First-principles data

rearranged OH-bearing amorphous SiO2 slab with 4.1 F atoms per nm² in place of OH, periodic surface cell, 1.45 nm² in area / r2SCAN+rVV10 (remark: a rebuilt layer, which a real surface needn't reach; one patch of a glass that a learned potential made) / HOMO level of the slab's upper half relative to vacuum -9.16 eV / lowest empty level of the top half of the slab, measured from vacuum -2.43 eV
restructured clean m-HfO2(001) after adsorption of 17.1 HF molecules per nm², periodic surface cell, 1.05 nm² in area / HSE06//r2SCAN+rVV10 (remark: a rebuilt layer, which a real surface needn't reach) / HOMO level of the slab's upper half relative to vacuum -7.92 eV / lowest empty level of the top half of the slab, measured from vacuum -1.71 eV